Computed values

compound; space group; functional; ΔHf [eV atom⁻¹]
cubic Ti3Fe3N; Fd-3m, No. 227; BEEF-vdW; -0.68